ωB97M-V/SMD//B3LYP-D4 with 12 explicit outer waters and a learned potential's vibrations run on aqueous conversion of [Fe(C10H12N2O8)(OH)]²⁻ (pentagonal bipyramidal, sextet, ligand bound by 2 amine N and 4 carboxyl O) to [Fe(C10H12N2O8)(OH)]²⁻ (octahedral, sextet, ligand bound by 2 amine N and 3 carboxyl O), ligand, in any protonation state: ethylenediaminetetraacetate (remark: not checked against measurements; unsure by about 10 kJ/mol) finished: standard Gibbs energy change at 25 °C = 8.0 kJ/mol
optB88-vdW//rev-vdW-DF2 run on reaction of adsorbed CH3CH2OH with adsorbed Cl to give adsorbed CH3CH2O and adsorbed HCl on Ir(111) pre-covered with 7.8 Cl atoms per nm², surface cell area 1.03 nm² (remark: the same calculation in rev-vdW-DF2 missed its lab check on clean surfaces' barriers; the layer rearranges into a higher form than its reference, and a lower one may exist; the barrier may be too high, as the path starts above the reactants' lowest state; the search may have missed a lower arrangement of the layer) finished: activation barrier from the separately adsorbed reactants = 1.46 eV, reverse activation barrier from the separately adsorbed products = 0.50 eV
PBEsol ΔSCF on r²SCAN geometries run on beta-silicon nitride (P63/m), complex of Hf at the Si position and P at the Si position (Hf_Si–P_Si), charge -1, atom: P with 3 N at 1.62 to 1.71 Å and 2 Si at 2.47 Å, part of the defect (remark: such values missed their lab check, which had only other elements) finished: core-level P 2p binding-energy shift (relative to P on Si's site at charge +1) = -3.51 eV
HSE06-D3(BJ)//r²SCAN+rVV10 run on H-terminated Si0.5Ge0.5(100)-(2×1) with one H per dimer atom, etch step (*Ge)(*Si)(*SiH)GeH + H(g) → (*Si)(*SiH)GeH2 + *Ge• (H• breaking the Ge-Ge back bond), at a site with one Ge that starts bonded to H at 1.54, Si at 2.40, Si at 2.46 and Ge at 2.44 Å, whose 2.44 Å bond breaks, 1.22 nm² cell (remark: its k-points omit Γ, so the gap may be too wide; one random arrangement of the alloy) finished: calculated gap of the thin slab with its surface states (before the step) = 2.07 eV, highest occupied level of the slab (before the step, relative to vacuum) = -5.26 eV, lowest unoccupied level of the slab (before the step, relative to vacuum) = -3.19 eV, calculated gap of the thin slab with its surface states (with the products adsorbed) = 1.06 eV
DD-PBE0 on HSE06 geometries run on gallium(III) arsenide, complex of O at the As position and Si at the Ga position (O_As–Si_Ga), charge +1, spin 1/2, about C1 symmetry, nucleus: O with 1 Si at 1.62 Å and 1 Ga at 1.98 Å, part of the defect, 3.08 Å from the atom with the most spin (remark: this charge is never the stable one) finished: isotropic ¹⁷O hyperfine coupling a = -88.1 MHz, axial ¹⁷O hyperfine coupling b (A∥ = a + 2b) = -4.36 MHz, quadrupole coupling eQVzz/h of ¹⁷O = -5.60 MHz, net spin on the atom (in its Voronoi cell) = 0.072 electrons
DD-PBE0 on HSE06 geometries run on HfO2 (Pca21), La on Hf's site next to a vacancy of O, charge 0, spin 1/2, on the O site with 3 Hf at a mean 2.10 Å, about C1 symmetry, nucleus: Hf with 6 O at 2.04 to 2.20 Å, with the most spin (remark: hardly checked against measurements for such a metal; the electron may be partly the host's own; the orbital term is left out, and may be large; the isotropic part lacks core polarization) finished: isotropic ¹⁷⁷Hf hyperfine coupling a = 164 MHz, axial ¹⁷⁷Hf hyperfine coupling b (A∥ = a + 2b) = 12.2 MHz
HSE06 on r²SCAN geometries run on amorphous gallium zinc oxide with an atomic Ga:Zn ratio of 1:2, Ga atom (bonded to 4 O; 3.62 Å from the defect) at an O vacancy holding two H (charge 0; as two H on metals; the missing O was bonded to 1 Ga and 3 Zn; nearest metals Ga at 1.8 Å, Zn at 2.1 Å, Zn at 2.2 Å, Zn at 3.1 Å and Zn at 3.2 Å) (remark: such values missed their lab check; a learned potential made the glass; includes a lasting rearrangement of the glass) finished: quadrupole coupling C_Q of ⁷¹Ga = 11.8 MHz
CCSD(T)//ωB97X-D3(BJ) run on electron-induced heterolytic cleavage TaCl2Br3 → TaClBr3⁺ + Cl⁻ in the gas phase (remark: not checked against measurements) finished: thermochemical threshold energy at 0 K = 6.92 eV
CCSD(T)//ωB97X-D3(BJ) run on the gas-phase dissociative ionization e⁻ + ReO2F3 → ReO2F2⁺ + F + 2 e⁻ (remark: not checked against measurements; some of this molecule's thresholds have a large triples correction) finished: thermochemical threshold energy at 0 K = 13.39 eV
LAK on r²SCAN geometries run on amorphous In-Ga oxide (In:Ga = 1:2), Ga atom (with a share of the trapped electrons; neighbours O at 1.82, 1.88 and 1.90 Å; nearest metal In at 2.58 Å; 1.65 Å from the defect) at an O vacancy with one H 3.6 Å away (charge -1; as H on metal; the missing O was bonded to 1 In and 2 Ga; the metals nearest to the vacant site are In at 1.5 Å, Ga at 1.7 Å, In at 2.5 Å, Ga at 3.0 Å and Ga at 3.3 Å) (remark: such values missed their lab check; a learned potential made the glass; metals trap two of the electrons, and in HSE06 such forms are almost never as stable as charge +1) finished: quadrupole coupling C_Q of ⁷¹Ga = -23.7 MHz, field-gradient asymmetry η = 0.28
DFT (r2SCAN) run on N on Si's site with added H near the interface of nitrided SiO2 on Si(001), 2.6 Å on the silicon side of interface no. 1 (remark: one site in one model; includes a wider rearrangement of the stack; the passivant doesn't stay bonded at the defect; not checked against measurements) finished: passivation reaction energy (negative if exothermic) exchanging atoms with H2 molecules (Fermi level at mid-gap of Si) = -1.25 eV
HISS run on α-Al2O3 (R-3c), Pt on Al's site, net spin 1 μB at charge 0 and 2 μB at charge -1 finished: mass-weighted displacement ΔQ between the charge states (0/-1) = 2.27 amu^½ Å, largest displacement of an atom between the charge states (0/-1) = 0.15 Å
ωB97M-V/C-PCM//B3LYP-D4 run on H2O2 + F⁻ (aq) oxidation of the Si–C bond of the SiC or SiCO cluster model Si(OH)F2–CH2SiH3, microsolvated by 3 additional waters, 1 M etchant with its components preassociated, oxidation via a stepwise route (remark: this method missed its lab check; probably too high, as this functional overestimates saddles with a long O-O bond) finished: Gibbs energy barrier at 25 °C (largest rise from the reactants or any minimum reached first) = 128.8 kJ/mol, log10 of the Eyring rate per bond in s⁻¹ (25 °C, 1 mol/L of preassociated etchant) = -9.8
DFT (r2SCAN) run on InGaZnO4 with an amorphous structure, Zn atom (bonded to 4 O; 3.09 Å from the defect) at an O vacancy with one H 2.4 Å away (charge -1; as H on metal; the missing O was bonded to 3 In and 1 Ga; the metals nearest to the vacant site are Ga at 1.4 Å, In at 1.9 Å, In at 2.1 Å, In at 2.5 Å and Ga at 3.4 Å) (remark: such values missed their lab check; a learned potential made the glass; it may ionize in a larger cell; metals trap two of the electrons, and in HSE06 such forms are almost never as stable as charge +1) finished: quadrupole coupling C_Q of ⁶⁷Zn = -17.1 MHz, field-gradient asymmetry η = 0.60
DFT (r2SCAN) run on interstitial O near the interface of Hf0.5Zr0.5O2/SiO2 on Si(001), 0.1 Å into the amorphous Hf0.5Zr0.5O2 from interface 2, the first interface of SiO2 with Hf0.5Zr0.5O2, bonded to 1 Si + 2 Zr at charge 0, bonded to 1 Si + 2 Zr at charge -2, Fermi level at the VBM of Si, against O2 molecules (remark: one site in one model; the defect moves or rebonds away from this site; its depth differs with its charge; not checked against measurements) finished: formation energy (charge -2) = -2.80 eV
HSE06 on r²SCAN geometries run on amorphous indium zinc oxide with an atomic In:Zn ratio of 1:5, O atom (bonded to 4 Zn at 1.93 to 2.10 Å), quenched structure 6, no defects (remark: such values missed their lab check; a learned potential made the glass) finished: quadrupole coupling C_Q of ¹⁷O = -2.62 MHz
RPBE//rev-vdW-DF2 run on SiF2I2(a) → SiF2I(a) + I(a) on CoSi2(110)-Co/Si finished: energy of the transition state relative to the gas-phase reactant = 0.36 eV
transition-state theory on r²SCAN+rVV10 run on otherwise clean Ge(001)-(2×1) surface, reaction CH3* + H* → CH4(g) (recombinative desorption) at facing atoms of two dimer rows (Ge-CH3 and Sn-H), 2.56 nm² surface cell (remark: this method missed its lab check on barriers) finished: log10 of the rate constant of crossing the barrier in s⁻¹ (300 °C) = -2.7, log10 of the rate constant of crossing the barrier in s⁻¹ (400 °C) = -0.4, log10 of the rate constant of crossing the barrier in s⁻¹ (500 °C) = 1.4
a mean-field microkinetic model on RPBE//rev-vdW-DF2 (worse than guessing on published processes) run on thermal ALD of RhAl on Al/Rh-terminated RhAl(110) from Rh(acac)(CO)2, then AlH(CH3)2, doses: 10 Pa for 2 s then 100 Pa for 10 s, with 5 s purges, acac: acetylacetonate (remark: this model missed its lab check; the model has no sink for the precursor's carbon, so any that stays limits growth; saturation is unsure, as dense layers rebuild the surface; no growth of RhAl, with solid C favoured; that may be false, as this functional puts deposition too far uphill) finished: net Al growth per cycle (200 °C) = 0.00 atoms/nm², net Rh growth per cycle (200 °C) = 0.0077 atoms/nm²
HSE06 (partly with r²SCAN force constants) + T-matrix run on 3C-silicon carbide, Ru at the Si position (Ru_Si), charge-neutral (remark: not checked against measurements; from a small supercell, whose images affect the defect strongly) finished: lowest resonant phonon-scattering frequency (sharp or broad, from the scattering phase shifts) = 4.5 THz
r²SCAN + transition-state theory with a kT/h prefactor run on O vacancy near the interface of HfO2/SiO2 on the (110) surface of Si, 0.1 Å into the amorphous HfO2 from interface 2, the first interface of SiO2 with HfO2, total charge +1, reaction: H in the O vacancy → the vacancy + H on a nearby anion (remark: one path at one site in one model; an end point may not be fully relaxed; not checked against measurements) finished: log10 of the zero-point-corrected forward rate per second (at 125 °C) = -30.1, log10 of the zero-point-corrected forward rate per second (at 400 °C) = -12.3
hybrid DFT (HSE06) run on zinc(II) oxide, complex of Ag at the Zn position and the Zn vacancy (Ag_Zn–V_Zn), charge -2, spin 1/2, about Cs symmetry, nucleus: Zn with 4 O at 1.89 to 2.00 Å, 2.96 Å from the atom with the most spin, mean of 2 alike finished: quadrupole coupling eQVzz/h of ⁶⁷Zn = -16.4 MHz, field-gradient asymmetry η = 0.18, net spin on the atom (in its Voronoi cell) = 0.003 electrons, net s spin on the atom (in its PAW sphere) = -0.001 electrons, net p spin on the atom (in its PAW sphere) = -0.001 electrons, net d spin on the atom (in its PAW sphere) = 0.003 electrons
r²SCAN+rVV10 run on otherwise H-covered InN(0001), reaction SiH2(g) + NH2* → NH(SiH3)* (insertion in a surface bond) at a surface In atom, H on three top atoms in four, a neighbouring In bears H, 1.30 nm² cell (remark: not checked against measurements; a higher saddle may lie on the way; a structure isn't fully relaxed; the surface rearranged as it relaxed) finished: transition-state energy (relative to the separated reactants) = -0.49 eV
r²SCAN+rVV10 run on Mn adatom on Re(0001) (remark: this method missed its lab check on barriers) finished: hopping diffusion barrier in the easiest direction = 0.111 eV
r²SCAN with HSE06 band edges run on MgZn7Se8 (F-43m), Li at the Mg position (Li_Mg), ordered alloy, under the most favorable growth conditions for the defect, Δμ_Li = -2.13 eV and Δμ_Mg = -2.91 eV relative to the elemental phases (remark: not checked against measurements) finished: formation energy with Fermi level at valence band top (charge +1) = 1.13 eV, formation energy with Fermi level at valence band top (charge -1) = 1.24 eV, formation energy with Fermi level in mid gap = -0.01 eV
HSE06 on r²SCAN geometries run on amorphous multicomponent oxide with In, Ga and Zn cations in a mole ratio of 2:3:1, Ga atom (bonded to 4 O at 1.81 to 1.95 Å), quenched structure 7, no defects (remark: such values missed their lab check; a learned potential made the glass) finished: quadrupole coupling C_Q of ⁷¹Ga = -27.7 MHz
HSE06-D3(BJ)//r²SCAN+rVV10 run on (010) YF3, reaction Y(HCOO)2* + F* + HCOOH(g) → Y(HCOO)3* + HF(g) at a top Y atom (originally bonded to 8 F), 1.66 nm² surface cell (remark: not checked against measurements; a state may be metastable) finished: reaction energy of the ligand's uptake = -0.10 eV
RPBE on r²SCAN+rVV10 geometries run on wurtzite Al0.67Sc0.33N(0001) thin-film capacitor with its top and bottom Mo(110) electrodes shorted together, 8 cation planes thick, ordered alloy with zigzag chains of the rarer cation, bcc Mo strained to fit the film, abrupt single-domain model, with 1/3 N added for each outermost cation at its top interface, polarized toward the top interface (remark: not checked against measurements; includes any change in the interface's reconstruction) finished: energy change from the stoichiometric interface (relative to N2 at 0 K, uncorrected) = -1.49 eV per N added
DFT-PBEsol run on hydroxylated α-cristobalite SiO2(101) (single silanols, 4.9 OH/nm²), band of the Hf-N stretch of N bonded to two C and Hf (mixed with the torsion of CH3 bonded to C; one mode per cell) at the reacting site after the step O-H* + Hf(NEt2)4 → O-Hf(NEt2)3* + HNEt2, cell area 1.6 nm² (remark: such values missed their lab check in r2SCAN+rVV10; the product may have lower forms; less sure, as it couples to atoms that were held) finished: harmonic wavenumber = 305 cm-1
HSE06 ΔSCF on r²SCAN+rVV10 geometries run on hydroxylated rutile SnO2(110), 4.7 OH_t and 4.7 OH_b per nm², surface Sn atom (bonded to 5 O, and to S of the adsorbate; 1.9 Å below the adsorbate-free surface's top heavy atom) beside the adsorbed product of the step OH* + H2S → SH* + H2O, at a coverage of 0.78/nm² (remark: its lab check passed, but had no case like this; its calibration, in a metal, may not carry over; the product may have lower forms) finished: core-level Sn 3d5/2 binding energy (from the vacuum level of the adsorbate-free surface, calibrated to one measured line) = 492.33 eV
harmonic transition-state theory on RPBE//rev-vdW-DF2 run on Cl–H bond scission in adsorbed HCl on Ru(0001) with a Cl precoverage of 6.9 × 10^14 cm⁻², surface cell area 1.02 nm² (remark: the saddle is mainly another motion than the bond's breaking) finished: log10 of the backward rate constant in s⁻¹ (300 °C, per site at unit coverages) = 7.0
r²SCAN+rVV10 in VASP run on aniline adsorbed on AlN(10-10), with one OH on each top Al and one H on each top N, adsorbed without dissociation, 1.08/nm² (remark: not checked against measurements; the surface is metastable, as it has a lower form) finished: adsorption energy (negative if bound) = -0.74 eV